Calculated properties

Task: estimate the RPBE on rescaled r2SCAN geometries result for an unsupported nanowire of diameter 1.95 nm with its axis along [100], made of molybdenum in No. 229 (60 atoms per unit cell, T = 300 K, transport along the wire axis) (remark: not checked against measurements).
Answer: ballistic conductance 30.5 G₀, ballistic conductance per cross-sectional area 0.783 ×10¹⁵ S/m², ratio to the bulk's ballistic conductance per area 0.628 and ratio to the bulk's conductivity (at the same constant relaxation time) 0.362

Q: What does PBEsol on rescaled r2SCAN geometries give for a free-standing 0.6 nm diameter [010] nanowire of Cu3Al in Pmmn (with the a axis shorter than b, 12 atoms per repeat, as Al3Cu9, 300 K, current along the wire) (remark: not checked against measurements; partly reconstructed from the ideal cut)?
A: The ballistic conductance (Fermi level shifted by -0.2 eV) is 3.24 G₀, the ballistic conductance (Fermi level shifted by -0.1 eV) is 4.42 G₀, the ballistic conductance (Fermi level shifted by +0.1 eV) is 4.06 G₀ and the ballistic conductance (Fermi level shifted by +0.2 eV) is 4.96 G₀.

Q: What does PBEsol on rescaled r2SCAN geometries give for a free-standing 0.58 nm diameter [111] nanowire of ScAl in Pm-3m (8 atoms per repeat, as Al4Sc4, 300 K, current along the wire) (remark: not checked against measurements; partly reconstructed from the ideal cut)?
A: The ballistic conductance is 1.85 G₀, the ballistic conductance per cross-sectional area is 0.553 ×10¹⁵ S/m², the ratio to the bulk's ballistic conductance per area is 1.47, the ratio to the bulk's conductivity (at the same constant relaxation time) is 0.993 and the share of the ballistic conductance in the majority spin channel is 44 %.

Q: What does PBEsol on rescaled r2SCAN geometries give for an unsupported nanowire of diameter 0.42 nm with its axis along [0001], made of Ni2Al3 in No. 164 (5 atoms per unit cell, composition Al3Ni2, T = 300 K, transport along the wire axis) (remark: not checked against measurements; run without spin, though it may be magnetic)?
A: The ballistic conductance is 2.50 G₀, the ballistic conductance per cross-sectional area is 1.39 ×10¹⁵ S/m², the ratio to the bulk's ballistic conductance per area is 3.02 and the ratio to the bulk's conductivity (at the same constant relaxation time) is 2.06.

Task: estimate the PBEsol on rescaled r2SCAN geometries result for an unsupported nanowire of diameter 1.48 nm with its axis along [100], made of hafnium disilicide in No. 63 (39 atoms per unit cell, composition Hf13Si26, T = 300 K, transport along the wire axis) (remark: not checked against measurements; partly reconstructed from the ideal cut; very sensitive to the Fermi level).
Answer: ballistic conductance (Fermi level shifted by -0.2 eV) 5.02 G₀, ballistic conductance (Fermi level shifted by -0.1 eV) 4.08 G₀, ballistic conductance (Fermi level shifted by +0.1 eV) 5.85 G₀ and ballistic conductance (Fermi level shifted by +0.2 eV) 6.07 G₀

Q: What does PBEsol on rescaled r2SCAN geometries give for a free-standing 0.93 nm diameter [001] nanowire of ZrSi2 in Cmcm (15 atoms per repeat, as Zr5Si10, 300 K, current along the wire) (remark: not checked against measurements; partly reconstructed from the ideal cut; very sensitive to the Fermi level)?
A: The ballistic conductance (Fermi level shifted by -0.2 eV) is 3.35 G₀, the ballistic conductance (Fermi level shifted by -0.1 eV) is 3.48 G₀, the ballistic conductance (Fermi level shifted by +0.1 eV) is 3.81 G₀ and the ballistic conductance (Fermi level shifted by +0.2 eV) is 5.51 G₀.

Task: estimate the r2SCAN meta-GGA result for an unsupported nanowire of diameter 0.59 nm with its axis along [111], made of trimolybdenum silicide in No. 223 (16 atoms per unit cell, composition Mo12Si4, T = 300 K, transport along the wire axis) (remark: not checked against measurements; magnetic here, unlike the bulk, perhaps spuriously; functionals differ widely on its moments).
Answer: ballistic conductance (Fermi level shifted by -0.2 eV) 0.709 G₀, ballistic conductance (Fermi level shifted by -0.1 eV) 0.206 G₀, ballistic conductance (Fermi level shifted by +0.1 eV) 0.302 G₀ and ballistic conductance (Fermi level shifted by +0.2 eV) 1.35 G₀

Q: What does r2SCAN meta-GGA give for an unsupported nanowire of diameter 0.77 nm with its axis along [111], made of triniobium aluminide in No. 223 (24 atoms per unit cell, composition Al6Nb18, T = 300 K, transport along the wire axis) (remark: not checked against measurements; magnetic here, unlike the bulk, perhaps spuriously; functionals differ widely on its moments)?
A: The ballistic conductance (Fermi level shifted by -0.2 eV) is 4.13 G₀, the ballistic conductance (Fermi level shifted by -0.1 eV) is 2.43 G₀, the ballistic conductance (Fermi level shifted by +0.1 eV) is 3.15 G₀ and the ballistic conductance (Fermi level shifted by +0.2 eV) is 2.70 G₀.

Q: What does PBEsol on rescaled r2SCAN geometries give for an unsupported nanowire of diameter 2.15 nm with its axis along [111], made of scandium trialuminide in No. 221 (151 atoms per unit cell, composition Al113Sc38, T = 300 K, transport along the wire axis) (remark: not checked against measurements; the k-mesh may miscount a channel)?
A: The ballistic conductance (Fermi level shifted by -0.2 eV) is 9.02 G₀, the ballistic conductance (Fermi level shifted by -0.1 eV) is 8.28 G₀, the ballistic conductance (Fermi level shifted by +0.1 eV) is 8.19 G₀ and the ballistic conductance (Fermi level shifted by +0.2 eV) is 8.12 G₀.

Q: What does PBEsol on rescaled r2SCAN geometries give for an unsupported nanowire of diameter 0.63 nm with its axis along [100], made of ditantalum silicide in No. 140 (12 atoms per unit cell, composition Ta8Si4, T = 300 K, transport along the wire axis) (remark: not checked against measurements)?
A: The ballistic conductance (Fermi level shifted by -0.2 eV) is 1.74 G₀, the ballistic conductance (Fermi level shifted by -0.1 eV) is 1.85 G₀, the ballistic conductance (Fermi level shifted by +0.1 eV) is 1.63 G₀ and the ballistic conductance (Fermi level shifted by +0.2 eV) is 2.20 G₀.

Q: What does r2SCAN meta-GGA give for an unsupported nanowire of diameter 0.95 nm with its axis along [0001], made of vanadium disilicide in No. 180 (36 atoms per unit cell, composition V12Si24, T = 300 K, transport along the wire axis) (remark: not checked against measurements; magnetic here, unlike the bulk, perhaps spuriously)?
A: The ballistic conductance (Fermi level shifted by -0.2 eV) is 2.28 G₀, the ballistic conductance (Fermi level shifted by -0.1 eV) is 1.63 G₀, the ballistic conductance (Fermi level shifted by +0.1 eV) is 1.12 G₀ and the ballistic conductance (Fermi level shifted by +0.2 eV) is 1.71 G₀.

Task: estimate the RPBE on rescaled r2SCAN geometries result for an unsupported nanowire of diameter 1.35 nm with its axis along [100], made of copper dialuminide in No. 140 (60 atoms per unit cell, composition Al40Cu20, T = 300 K, transport along the wire axis) (remark: not checked against measurements; partly reconstructed from the ideal cut).
Answer: ballistic conductance 7.38 G₀, ballistic conductance per cross-sectional area 0.382 ×10¹⁵ S/m², ratio to the bulk's ballistic conductance per area 0.406 and ratio to the bulk's conductivity (at the same constant relaxation time) 0.155

Q: What does RPBE on rescaled PBEsol geometries give for an unsupported nanowire of diameter 1.74 nm with its axis along [110], made of cobalt aluminide in No. 221 (84 atoms per unit cell, composition Al42Co42, T = 300 K, transport along the wire axis) (remark: not checked against measurements)?
A: The ballistic conductance is 9.76 G₀, the ballistic conductance per cross-sectional area is 0.309 ×10¹⁵ S/m², the ratio to the bulk's ballistic conductance per area is 0.737, the ratio to the bulk's conductivity (at the same constant relaxation time) is 0.280 and the share of the ballistic conductance in the majority spin channel is 48 %.

Task: estimate the r2SCAN meta-GGA result for a free-standing 0.98 nm diameter [100] nanowire of Rh in Fm-3m (21 atoms per repeat, 300 K, current along the wire) (remark: not checked against measurements; magnetic here, unlike the bulk, perhaps spuriously; functionals differ widely on its moments; another spin state competes).
Answer: ballistic conductance (Fermi level shifted by -0.2 eV) 13.6 G₀, ballistic conductance (Fermi level shifted by -0.1 eV) 14.3 G₀, ballistic conductance (Fermi level shifted by +0.1 eV) 12.4 G₀ and ballistic conductance (Fermi level shifted by +0.2 eV) 11.0 G₀

Q: What does RPBE on rescaled r2SCAN geometries give for an unsupported nanowire of diameter 0.58 nm with its axis along [001], made of Ru2Si in No. 62 (15 atoms per unit cell, composition Ru10Si5, T = 300 K, transport along the wire axis) (remark: not checked against measurements; partly reconstructed from the ideal cut; functionals differ widely on its moments)?
A: The ballistic conductance (Fermi level shifted by -0.2 eV) is 1.17 G₀, the ballistic conductance (Fermi level shifted by -0.1 eV) is 1.16 G₀, the ballistic conductance (Fermi level shifted by +0.1 eV) is 1.31 G₀ and the ballistic conductance (Fermi level shifted by +0.2 eV) is 1.26 G₀.

Q: What does RPBE on rescaled r2SCAN geometries give for an unsupported nanowire of diameter 1.65 nm with its axis along [100], made of niobium arsenide in No. 109 (42 atoms per unit cell, composition Nb21As21, T = 300 K, transport along the wire axis) (remark: not checked against measurements; partly reconstructed from the ideal cut; its moments gain little, and may vanish with more k-points)?
A: The ballistic conductance (Fermi level shifted by -0.2 eV) is 6.53 G₀, the ballistic conductance (Fermi level shifted by -0.1 eV) is 6.42 G₀, the ballistic conductance (Fermi level shifted by +0.1 eV) is 5.12 G₀ and the ballistic conductance (Fermi level shifted by +0.2 eV) is 6.29 G₀.